Relaxed structures from a DFT study of the aqueous cleavage of the Si-N bond of Si(NH2)2-NH in the ring Si(NH2)2NH(SiH2NH)2 (a cluster model of silicon nitride) by HF with H3O⁺; 3 further explicit waters, its parts already together

They can include metastable forms and fragments. Learned potentials proposed many of the starting structures.

An intermediate (1 F, 21 H, 5 N, 4 O and 3 Si atoms, charge +1, singlet), relaxed in B3LYP-D4 in a continuum of water:
34
pbc="F F F"
N 0.601 -2.094 -0.384
Si 0.67 -0.155 -0.6
N 2.4 -0.203 -0.457
N -0.213 -0.189 -2.115
Si -1.313 1.065 -2.461
N -2.302 1.395 -0.924
Si -1.526 1.339 0.763
N -0.391 0.07 0.781
F 0.718 1.609 -0.734
O 1.441 -2.423 2.402
O 2.819 0.016 2.298
O -4.03 -0.824 -0.859
O 2.051 2.726 1.586
H -0.355 -2.455 -0.459
H 1.159 -2.606 -1.075
H 2.908 0.606 -0.809
H 2.901 -1.053 -0.709
H -0.435 -1.091 -2.534
H -0.761 2.376 -2.832
H -2.318 0.61 -3.442
H -2.809 2.287 -1.031
H -2.653 1.03 1.665
H -1.035 2.708 0.977
H -0.659 -0.739 1.341
H 1.593 2.464 0.767
H 0.95 -2.368 0.556
H 2.035 -3.145 2.656
H 1.979 -1.603 2.495
H 3.763 -0.047 2.509
H 2.762 -0.075 1.304
H -4.61 -0.913 -1.632
H -3.048 0.653 -0.911
H -4.632 -0.845 -0.098
H 2.341 1.872 1.967

An intermediate (1 F, 21 H, 5 N, 4 O and 3 Si atoms, charge +1, singlet), relaxed in B3LYP-D4 in a continuum of water:
34
pbc="F F F"
N -0.064 -2.34 1.978
Si -0.163 -0.565 1.137
N -0.146 1.209 0.292
N -1.881 -0.544 1.294
Si -3.037 -0.145 0.065
N -2.263 -0.626 -1.415
Si -1.051 -1.823 -1.542
N 0.357 -1.303 -0.474
F 1.788 0.336 -1.876
O 0.97 -0.11 2.219
O 2.536 2.027 2.065
O 3.42 1.797 -0.487
O -0.202 1.838 -2.691
H -0.339 -2.278 2.965
H 0.972 -0.618 -1.043
H 0.81 1.548 0.143
H -0.597 1.31 -0.63
H -2.27 -1.103 2.054
H -4.279 -0.883 0.387
H -3.341 1.3 -0.058
H -2.482 -0.102 -2.264
H -0.533 -1.922 -2.915
H -1.436 -3.127 -0.969
H 0.583 1.263 -2.493
H -0.593 1.891 0.915
H 3.511 2.638 -0.959
H -0.729 1.333 -3.327
H 0.972 -2.115 -0.327
H 1.484 0.744 2.162
H 2.102 2.888 2.166
H 0.891 -2.716 1.984
H 2.801 1.246 -1.046
H -0.666 -3.057 1.559
H 2.875 2.011 1.13
